Mg3Cu5 (space group Amm2) / DFT-PBEsol / lattice constant a: 2.874 Å / lattice constant b: 11.90 Å / lattice constant c: 6.588 Å / density: 5.758 g/cm³ / mean distance to the nearest neighbour: 2.562 Å / shortest distance between two atoms: 2.522 Å
AuInSn (space group R-3m), (11-20) surface, slab thickness = 9.3 Å / r²SCAN+SOC (remark: doubtful: it includes the strain energy of another functional's geometry) / surface energy: 0.54 J/m²